{"formula": "monoclinic Ba2Si3O8", "sg": "No. 4", "xc": "DFT-PBEsol", "remark": "without LO-TO splitting", "highest-frequency Γ mode without LO–TO splitting [cm^-1]": 1132}
{"formula": "rhombohedral Zr2SnSrO6", "sg": "No. 146", "xc": "DFT-PBEsol", "average volume per atom [A^3/atom]": 15.4}